Al7BN8 (space group P3m1) by MACE-MPA-0 (machine-learned potential) -> excess enthalpy over a mechanical mixture of P63mc AlN and P63mc BN 114.9 meV atom⁻¹